First-principles data

formula; case; method; effective coordination number of Ga; mean bond length of Ga [Å]; effective coordination number of Zr; mean bond length of Zr [Å]; effective coordination number of O; mean bond length of O [Å]
polar orthorhombic (Pca21) ZrO2 with Ga on 6.25% of the cation sites and compensating vacancies on 1.56% of the O sites; (111) film at +2% biaxial strain, one quasi-random Zr30Ga2O63 cell; r2SCAN+rVV10; 5.0; 1.970; 6.4; 2.142; 3.2; 2.132